Simulation summary

crystal, symmetry, system, method, change of the cell's net moment with one N atom added [μB]
Ti₅VC₆, C2/m, N at an interstitial site (Nᵢ), r²SCAN, 0.00